First-principles data

[r2SCAN] SrOsO3 (space group C2/m), (001) surface, 12.3 Å film: surface energy σ = 0.94 J m-2
[r2SCAN] rhombohedral PbHgO3 (space group No. 148): a-axis lattice constant = 5.782 angstrom, c = 15.04 angstrom
[SOGGA] orthorhombic Al4Np (space group No. 74), (100) facet, 6.6 Å thick film (remark: not the ground state; doubtful: the run may have ended in a false, metastable or unconverged electronic or spin state): density of states within about 0.2 eV of the Fermi energy = 2.126 states/eV per atom, spin polarization ratio near the Fermi energy = 47.96 %
[PBEsol] tetragonal Co2Rh (space group No. 129): density of states within about 0.2 eV of the Fermi energy = 1.306 states/eV per atom, spin polarization ratio near the Fermi energy = -27.30 %, Voigt–Reuss–Hill shear modulus = 123.6 GPa, E_Hill = 317.5 GPa, elastic stiffness constant C11 = 433.5 GPa, elastic stiffness constant C12 = 113.0 GPa